r2SCAN run on Zr3Ni2Si4 (space group C2/m), W substituting for Zr (13-fold site), 1 in 9 finished: electronic DOS in a window of about ±0.4 eV centered on the Fermi energy = 0.379 states/eV per atom